First-principles data

According to DFT (r2SCAN), hexagonal CeCuSn (P6₃/mmc) has a spectral reflectance R(λ) at 450 nm of 35 %, a spectral reflectance R(λ) at 550 nm of 45 %, a spectral reflectance R(λ) at 633 nm of 48 % and a spectral reflectance R(λ) at 650 nm of 50 %.